Simulation summary

ScTaRuFe (F-43m, cubic), (110) surface plane, 8.7 Å slab
functional: DFT (LDA)
remark: doubtful: it includes the strain energy of another functional's geometry
surface energy per unit area: 2.58 J m-2